compound, space group, theory, result
YCd3, Fm-3m, r²SCAN, "ε″ (interband, 0.5 eV) 7.1; ε″ (interband, 0.75 eV) 8.1; ε″ (interband, 1 eV) 10; ε″ (interband, 1.25 eV) 18; ε″ (interband, 1.5 eV) 24; ε″ (interband, 2 eV) 25"
triclinic TlMnFe2Cl8, P1, HSE06, calculated bandgap 1.5 eV
TaVIr2Ge2, Pm, r²SCAN, effective electron mass along c* 0.36 mₑ; electron mass parallel to the b-axis 0.56 mₑ; m_e*[100] 0.58 mₑ
tetragonal CeOSe, P4/nmm, r²SCAN, energy above the convex hull 0.0 meV per atom; cohesive energy E_c 5.98 eV/atom; D_calc 7.17 g/cm3
rhombohedral Ca13Y6F43, R3, r²SCAN, bulk modulus K 91 GPa
LiPbGaF6, P312, r²SCAN, electron effective mass 0.80 mₑ
Ba3La3Ti4NbO18, R3m, r2SCAN shifted to the HSE06 gap, n(0) 2.24; ε_∞ 5.00; n(589 nm) 2.31; long-wavelength birefringence 0.063; optical anisotropy Δn (589 nm) 0.070; Abbe no. 24
rhombohedral FrBiPo2, R-3m, r2SCAN+rVV10, electron effective mass in the ab plane 0.072 mₑ; electron effective mass m_e* along the c direction 0.47 mₑ